First-principles data

- amorphous Al2O3 with 7.2 OH per nm², surface Al atom (bonded to 4 O, and to O of the adsorbate; 3.2 Å below the adsorbate-free surface's top heavy atom; one of 2 alike) beside reacted MeCHO (bonded to the surface, from which H2O came loose), coverage 0.90 per nm²: r2SCAN ΔSCF on r2SCAN+rVV10 geometries (remark: one small patch, and a learned potential made the glass; the surface is metastable, as it has a lower form; other products may be lower) Al 2p3/2 relative binding energy (substrate line set to zero) 0.52 eV, initial-state component of the Al 2p3/2 binding energy shift with respect to the substrate line 0.43 eV, screening component of the substrate-referenced aluminum 2p3/2 binding-energy shift 0.09 eV
- pristine RuAl(110), surface Al atom (bonded to 6 Ru and 3 Al, and to N of the adsorbate; 0.1 Å above the adsorbate-free surface's top heavy atom) beside reacted Sn(NMe2)4 (split into C6H18N3Sn (on Al and Ru) and C2H6N (on Al and Ru)), 1.00 nm⁻² coverage: r2SCAN ΔSCF on r2SCAN+rVV10 geometries (remark: its lab check passed, but had no case like this; other products may be lower) Al 2p3/2 relative binding energy (substrate line set to zero) 0.45 eV, initial-state component of the Al 2p3/2 binding energy shift with respect to the substrate line 0.47 eV, screening component of the substrate-referenced aluminum 2p3/2 binding-energy shift -0.02 eV